clean (-111)-oriented monoclinic HfO2 surface, Hf atom (bonded to 4 Cl, and to 2 O of the surface) of intact adsorbed HfCl4, surface concentration Γ = 0.76 nm⁻²; r²SCAN ΔSCF on r²SCAN+rVV10 geometries (remark: not checked against measurements; partly dissociated, with a bond stretched by over 18%; less sure for a transition metal in a compound); Hf 4f7/2 binding energy shift relative to Hf bonded to 4 Cl in gas-phase HfCl4: -1.95 eV; Hf 4f7/2 initial-state shift vs. Hf bound to 4 Cl in HfCl4(g): -0.66 eV; screening contribution to the Hf 4f7/2 binding energy shift with respect to Hf bound to 4 Cl atoms in gaseous HfCl4: -1.29 eV